Simulation summary

compound  case  functional  highest filled level relative to the vacuum (on the atom's side) [eV]  lowest empty level relative to the vacuum (on the atom's side) [eV]
Ag single atom + V_S(top) + V_S(bottom), nearest pair, in free-standing 1T-HfS2 monolayer  where it lands, in a periodic sheet of 46 atoms  r2SCAN+rVV10  -4.91  -4.80